intermetallic SmPtSn (No. 62), (100) face, Sm termination above Sn by r2SCAN => work function 2.60 eV
skutterudite NiSb3, (211) face, Sb termination above half a layer of Sb and Ni2Sb2 by r2SCAN => work function 4.54 eV
intermetallic ErCu4Al8 (No. 139), (100) face, half a layer of Al termination above Al and 4 Cu by r2SCAN => work function 4.48 eV
Mg2Ir5GeB2 (No. 127), (210) face, Mg termination above 2 Ir (out of Ir3Ge) and Mg by r2SCAN => work function 4.63 eV
lithium thulium germanide (Li2Tm3Ge3) (No. 63), (001) face, Ge termination above Li by r2SCAN => work function 4.71 eV
zirconium platinum silicide (ZrPtSi) (No. 62), (210) face, Si termination above Zr by r2SCAN => work function 4.32 eV
titanium iridium oxide (Ti4Ir2O) (No. 227), (111) face, Ti3O termination above Ir by r2SCAN => work function 2.94 eV
C15 LaMg2, (110) face, half a layer of Mg termination above LaMg by r2SCAN => work function 3.47 eV
yttrium germanide (Y5Ge3) (No. 193), (10-11) face, half a layer of Y termination above Ge by r2SCAN => work function 3.01 eV
vanadium nickel phosphide (VNi4P16) (No. 15), (100) face, 2 P termination above P by r2SCAN => work function 5.29 eV
titanium diphosphide (No. 62), (100) face, P termination above P and Ti by r2SCAN => work function 4.95 eV
intermetallic LiRuIn2 (No. 225), (100) face, 2 In termination above LiRu by r2SCAN => work function 3.63 eV
intermetallic LaMgGa (No. 189), (10-10) face, La termination above Ga by r2SCAN => work function 2.71 eV
iron tantalum sulfide (FeTa3S6) (No. 182), (0001) face, Fe termination above 3 S by r2SCAN => work function 3.03 eV
neodymium palladium oxide (NdPd2O4) (No. 88), (211) face, Pd termination above O by r2SCAN => work function 4.55 eV
Heusler Ni2ZrGa (No. 225), (111) face, Ni termination above Ga by r2SCAN => work function 4.34 eV
intermetallic TaV4W (No. 216), (100) face, Ta termination above 2 V by r2SCAN => work function 4.05 eV
scandium hafnium nitride (ScHf3N4) (No. 221), (100) face, ScHfN2 termination above Hf2N2 by r2SCAN => work function 1.84 eV
hafnium germanide (Hf3Ge2) (No. 127), (100) face, Ge termination above Hf by r2SCAN => work function 4.09 eV
intermetallic Y2Ru2In (No. 71), (101) face, half a layer of In termination above Y by r2SCAN => work function 3.39 eV
intermetallic YMg4Cu (No. 65), (110) face, Mg termination above Mg, Mg, Mg and Mg by r2SCAN => work function 3.47 eV
intermetallic ScCrPd6 (No. 123), (112) face, ScCrPd6 termination above ScCrPd6 by r2SCAN => work function 4.61 eV
intermetallic Fe3Pt (No. 225), (110) face, Fe3Pt termination above Fe3Pt by r2SCAN => work function 4.88 eV
strontium ruthenium oxide (Sr2Ru7O18) (No. 2), (1-11) face, 2 O (out of SrO6) termination above half a layer of Ru, half a layer of Ru, SrO4 (out of SrO6) and 3 O by r2SCAN => work function 5.95 eV
barium palladium arsenide (BaPdAs) (No. 187), (10-10) face, half a layer of Ba termination above As by r²SCAN+rVV10 => work function 2.39 eV
intermetallic CaCuIn2 (No. 63), (001) face, half a layer of In termination above In by r2SCAN => work function 4.32 eV
intermetallic Y2Co3Al9 (No. 63), (001) face, Y2Al3 termination above 2 Al by r2SCAN => work function 3.67 eV
intermetallic Co2FeAl (No. 225), (110) face, Co2FeAl termination above Co2FeAl by r2SCAN => work function 4.77 eV
intermetallic Fe2MnAl (No. 107), (101) face, half a layer of Fe termination above Mn by r2SCAN => work function 3.93 eV
CuGeAsTe (R3m), (10-11) surface, ending in half a plane of Cu over Te by r²SCAN+rVV10 => work function 5.25 eV
Ti2Fe2RhIrAl2 (No. 115), (101) face, 2 Fe termination above 2 Al by r2SCAN => work function 4.14 eV
intermetallic Mg7Zr (No. 139), (001) face, 2 Mg termination above MgZr by r2SCAN => work function 3.05 eV